Crystal; Symmetry; Case; Method; Remark; Result
amorphous oxide of In and Ga in the atomic ratio 1:5; -; "Ga atom (bonded to 4 O; 3.57 Å from the defect) at an O vacancy (charge 0; the missing O was bonded to 2 In and 2 Ga; nearest metals Ga at 1.0 Å, Ga at 2.2 Å, In at 2.2 Å, In at 2.8 Å and Ga at 3.2 Å)"; r²SCAN; "not checked against measurements; a learned potential made the glass; with the core hole its sign may differ"; "Ga 1s XPS binding energy shift (initial-state approximation) referenced to the mean of all Ga sites in the defect-free film -0.11 eV; initial-state chemical shift of the Ga 1s XPS binding energy from the same atom's defect-free value -0.17 eV"
zinc-blende GaAs; F-43m; Nb on Ga's site, net spin 1 μB at charge +1 and 2 μB at charge 0; DD-r²SCAN + one-dimensional multiphonon theory with HSE06 coupling; "other routes probably dominate; such values missed their lab check badly, and real capture can be far faster"; direct NMP hole capture cross section, 300 K, charge state 0 2.4e-18 cm²
gaseous IrCp(C2Me2); -; name: (2-butyne)(cyclopentadienyl)iridium; binary-encounter-Bethe (BEB) theory on Hartree-Fock orbitals with an ωB97M-V threshold; not checked against measurements; total electron-impact ionization cross section Q_ion(8 eV) 0.0771 Å²
Si0.5Ge0.5(100)-(2×1), with one Cl on each dimer atom; -; "etch step Cl(g) → Cl (on the site's own Si), with the surface's Ge-Si parted (the first reaction of Cl• near the Si-Si back bond of (*Ge)(*Si)SiCl2; once the site has reacted with 1 Cl2), 1.22 nm² cell"; rev-vdW-DF2//r²SCAN+rVV10; "not checked against measurements; includes the strain of a crowded layer; one random arrangement of the alloy; without the halogen atom's spin-orbit coupling"; "E_ads before reaction (negative = bound) -0.49 eV; reaction energy relative to the separated reactants -2.26 eV"
a-Al2O3/a-In3GaZn2O8 stack; -; "In vacancy with added H (charge +1; spin moment 1 μB; 1.6 Å into the amorphous In3GaZn2O8 from the interface; nearest its centre are Zn at 1.1 Å, O at 1.6 Å and O at 2.0 Å) in a stack"; PBEsol on HSE06 geometries; "atoms' shifts narrowly missed their lab check; one small model of the interface; the passivant doesn't stay bonded at the defect"; "defect-induced initial-state O 1s binding-energy shift for one atom 4.0 Å from the defect center (3rd highest value among 3 site types at that distance) -0.50 eV; initial-state O 1s BE shift due to the defect for the atom with the 2nd highest of 3 distinct values 4.0 Å from its center 0.36 eV; initial-state O 1s BE shift due to the defect for the atom with the highest of 3 distinct values 4.0 Å from its center 0.46 eV; initial-state O 1s XPS shift produced by the defect at a single atomic site 4.3 Å from its center -0.09 eV; initial-state O 1s XPS shift produced by the defect at a single atomic site 4.5 Å from its center -0.24 eV; initial-state Ga 2p XPS shift produced by the defect at a single atomic site 5.0 Å from its center 0.18 eV"
SiO2/Si0.75Ge0.25(110) strained to Si; -; "O atom (bonded to 2 Si at 1.62 Å with an angle of 138°; 2.2 Å from the defect's centre; 1.8 Å into the amorphous SiO2 from the interface) at a Si dangling bond (backed by two O and one Si) with added Cl (charge 0; 1.8 Å into the amorphous SiO2 from the interface) in a stack"; HSE06 ΔSCF; "atoms' shifts narrowly missed their lab check; one small model of the interface"; O 1s core-level shift (CLS) referenced to the same atom in the defect-free cell 0.20 eV
wurtzite-type ZnO with cadmium substituted on 8.33% of the cation sites; -; (0001) film at 0% biaxial strain, one quasi-random Zn44Cd4O48 cell, single domain; LDA; the same calculation in r2SCAN+rVV10 missed its lab check; out-of-plane d33,f of a substrate-clamped film 6.02 pm/V
an O vacancy near the interface of SiO2 on the polar faces of 4H-SiC; -; 5.2 Å into the amorphous SiO2 from interface 1, the Si face, (0001), of 4H-SiC against SiO2, total charge 0, reaction: Si-Si + NH3 → Si-NH2 + H-Si; RPBE; "one path at one site in one model; an end point may not be fully relaxed; the path dips below its start; the reactants have a lower arrangement; not checked against measurements"; formation energy of the initial state from the neutral site and gas-phase NH3 0.72 eV